DFT results

We ran DFT-PBE on a neutral missing F atom (next to 3 Li and 3 Na) in Na2LiF3 (P-3m1, no. 164) (24-atom supercell, referenced to the pure elements) and found that its E_f is 6.75 eV.
We ran DFT-PBEsol on the (001) surface of Hf3C2N (Immm) (14.6 Å film) and found that its electronic DOS in a window of about ±0.2 eV centered on the Fermi energy is 0.354 states/eV per atom.
We ran PET-MAD-S 1.6 (machine-learned potential) on ordered PdPtGe0.5Si1.5 (Pm, no. 6) and found that its polycrystalline transverse sound velocity is 2.570 km s⁻¹ and its θD^el is 345.0 K.
We ran DFT-PBEsol on a (010)-oriented surface of Ta3CN2 (Amm2, no. 38) (13.7 Å slab) and found that its average nearest-neighbour interatomic distance is 2.058 angstrom, its geometric slab thickness excluding atomic radii is 12.78 angstrom and its shortest interatomic distance d_min is 1.976 angstrom.
When the (100) surface of Sr2Pt2Cd (Immm) (9.1 Å film) is calculated with DFT-PBE, the surface energy γ is 0.71 J/m^2.
We ran DFT-PBE on a (010)-oriented surface of ordered Ba0.5Sr0.5Rh2Ge2 (C2/m, no. 12) (8.4 Å slab) and found that its electronic DOS in a window of about ±0.2 eV centered on the Fermi energy is 0.528 states/eV per atom.
When a Bi atom occupying a Hg lattice site (next to 4 S) in ordered HgS0.75Te0.25 (P-4m2, no. 115) (dopant: Bi, 25%) is calculated with DFT-PBE, the calculated HOMO-LUMO energy gap ΔEHL is 0.000 eV.
We ran DFT (r2SCAN) on a (010)-oriented surface of TaWGe2Si2 (Amm2, no. 38) (9.3 Å slab) and found that its electronic DOS in a window of about ±0.2 eV centered on the Fermi energy is 0.501 states/eV per atom.
We ran DFT-PBE on Zn2Sn3O8 (P63mc, no. 186) and found that its calculated maximum gap around the Fermi energy is 1.050 eV and its calculated HOMO-LUMO energy gap ΔEHL is 1.050 eV.
When a (10-10)-oriented surface of MgCd2O3 (P-3m1, no. 164) (5.6 Å slab) is calculated with DFT (LDA) (remark: doubtful: it includes the strain energy of another functional's geometry), the surface energy γ is 1.54 J/m^2.
We ran DFT (r2SCAN) on a (0001)-oriented surface of tistarite (titanium(III) oxide) (9.3 Å slab) and found that its electronic DOS in a window of about ±0.2 eV centered on the Fermi energy is 1.033 states/eV per atom.
We ran PET-OMat-S (machine-learned potential) on a (11-20)-oriented surface of BeSnAs2 (R3m, no. 160) (7.9 Å slab) and found that its surface energy γ is 0.58 J/m^2.
When P substituting for Si (next to 1 C) in GeSi3C3Sn (P3m1) (1 in 12) is calculated with DFT-PBE (remark: doubtful), the substitutional energy is 0.31 eV.
When the (001) surface of Sc2AlN3 (C2/m) (17.7 Å film) is calculated with DFT-PBE, the calculated E_gap is 0.65 eV.
When a P atom occupying a C lattice site (next to 1 Nb and 3 Si) in NbSi2C3 (P3m1, no. 156) (substituted fraction x = 1/12) is calculated with PW91 (remark: doubtful: it includes the strain energy of another functional's geometry), the substitutional energy is -0.06 eV.
We ran PBE+D3(BJ) on a (100)-oriented surface of LaLuS3 (P21/m, no. 11) (20.6 Å slab) (remark: doubtful: it includes the strain energy of another functional's geometry) and found that its surface energy γ is 0.91 J/m^2.
When BiSbTe3 (P2/m, no. 10) is calculated with PBE+D3 (remark: doubtful: the gap is so narrow that the bands may be inverted), the electron band mass is 0.09 m_e.
When Ti4N4SO (Cm, no. 8) is calculated with DFT (r2SCAN), the ΔEf is -1.75 eV/atom.
When a free-standing 2D crystal of ScGe2SbSe5 (P3m1, no. 156) (2 monolayers) is calculated with rev-vdW-DF2, the cleavage energy is 0.49 J/m^2.
When AlBN2 (P-4m2) is calculated with PW91 (remark: doubtful: it includes the strain energy of another functional's geometry), the excess enthalpy over a mechanical mixture of F-43m BN and F-43m AlN is 333.6 meV per atom.
We ran SCAN on Cl substituting for Se (site 3 of 3) in Sn4S5Se3 (Pm) (1 in 6) (remark: doubtful: it includes the strain energy of another functional's geometry) and found that its substitutional energy is -0.56 eV.
When PdCoOSe (R3m, no. 160) is calculated with DFT (LDA) (remark: doubtful: it includes the strain energy of another functional's geometry), the ΔEf is -0.40 eV/atom.
We ran DFT (r2SCAN) on neutral Li on the Ta site in ordered LiTa0.5Nb0.5O3 (R3, no. 146) (periodic cell with 40 atoms) and found that its net spin magnetization integrated over the cell is 4 μB and its largest atomic spin magnetic moment is 0.924 μB.
When the (11-20) surface of Li4Cl3Br (R-3m) (9.3 Å film) is calculated with r2SCAN+D3(BJ) (remark: doubtful: it includes the strain energy of another functional's geometry), the surface energy γ is 0.49 J/m^2.
We ran DFT (LDA) on ordered PtS0.5Se1.5 (P3m1, no. 156) and found that its electronic DOS in a window of about ±0.4 eV centered on the Fermi energy is 0.251 states/eV per atom.
When SnSi3O8 (Immm) is calculated with MACE-MPA-0+D3(BJ) (machine-learned potential), the Voigt–Reuss–Hill shear modulus is 154.1 GPa, the aggregate Young's modulus Y (VRH) is 386.5 GPa, the maximum zone-centre phonon frequency ω_max of the modelled cell is 932.5 cm-1, the excess enthalpy over a mechanical mixture of P42/mnm SnO2 and P42/mnm SiO2 is 116.7 meV per atom, the ν_VRH is 0.254 and the polycrystalline longitudinal elastic wave velocity vl is 9.614 km s⁻¹.
When TiSiC2 (P63mc, no. 186) is calculated with MACE-MPA-0 (machine-learned potential), the elastic constant C44 is 63.15 GPa.
When the (100) surface of HfMoSi (Pnma) (10.4 Å film) is calculated with DFT-PBEsol, the average nearest-neighbour interatomic distance is 2.549 angstrom, the geometric slab thickness excluding atomic radii is 9.227 angstrom and the shortest interatomic distance d_min is 2.401 angstrom.
We ran PBE+D3(BJ) on a Te atom occupying a Se lattice site in tantalum diselenide (P63/mmc, no. 194) (substituted fraction x = 1/16) (remark: doubtful) and found that its electronic DOS in a window of about ±0.4 eV centered on the Fermi energy is 0.647 states/eV per atom.
When ordered Cd0.5Zn0.5Se0.5Te0.5 (R3m, no. 160) is calculated with hybrid DFT (HSE06), the calculated minimum direct band gap is 1.699 eV.
When RuCoNiPt2Al5 (Amm2, no. 38) is calculated with DFT-PBE, the ΔEf is -0.79 eV/atom.
We ran DFT (LDA) on a (001)-oriented surface of rock-salt lithium bromide (Fm-3m, no. 225) (8.1 Å slab) and found that its IP is 6.70 eV.